* BaMgGeS4 (space group I-4): r²SCAN electron effective mass for density of states calculations 0.54 m_e, lightest principal electron mass 0.43 m_e, largest principal value of the conduction-band effective mass tensor 0.62 m_e, energy of the next band above the CBM at the same k-point, relative to the CBM 2.33 eV, hole DOS mass 1.67 m_e, lowest hole effective mass in any crystal direction 1.69 m_e